{"compound": "As1 Ca1 Ni1", "space_group": "#187", "method": "r2SCAN, for the best-conducting or the mean polarisation", "photon energy at which transitions between bands give an ε2 of 1 for the best-conducting or the mean polarisation [eV]": 0.51, "energy of the lowest plasmon for the best-conducting or the mean polarisation [eV]": 3.08}
{"compound": "La1 Na1 O4 Si1", "space_group": "#62", "lab value": "La1 Na1 O4 Si1 (phase not stated): refractive index = 1.84 (at 589 nm, least principal value)", "method": "HSE06, on the structure from r2SCAN, of the electrons alone, at long wavelengths", "birefringence in HSE06": 0.053, "refractive index in HSE06": 1.685}
{"compound": "alpha-PbO2-type germanium oxide", "space_group": "#60", "lab value": "GeO2 (rutile, P42/mnm): highest zone-centre phonon = 870 cm⁻¹ (B2g Raman)", "method": "r2SCAN", "remark": "without LO-TO splitting", "top optical phonon [cm-1]": 821}
{"compound": "O6 Sn2 Sr1 Zn1", "space_group": "#146", "method": "HSE06", "calculated least direct gap [eV]": 3.20, "density [g/cm³]": 6.52}